DFT results

| Crystal | Symmetry | Functional | Harmonic mean of the directional hole effective masses [m0] |
|---|---|---|---|
| LuAgTe2 | R-3m | DFT-r2SCAN | 0.240 |